Simulation summary

Ge2Si (C2/m, #12), (100) surface, 17.8 Å film, hydrogen-capped
functional: GGA-PBEsol
computed bandgap: 0.7 eV